Simulation summary

- hcp holmium: r2SCANh (remark: 4f moments left out) spin moment of Ho 0.40 μB [measured: ordered moment = 9.5 μB (hexagonal, for Ho, neutron diffraction)]